Crystal  Space group  System  Functional  Strain normal to the (0001) plane [%]
Li3In2  R-3m  +0.5% isotropic strain within the (0001) plane  r2SCAN meta-GGA  -0.034